Simulation summary

SevenNet-l3i5 (machine-learned potential) run on w-BN (remark: doubtful: it includes the strain energy of another functional's geometry) finished: energy relative to the P63/mmc structure = 77.86 meV/atom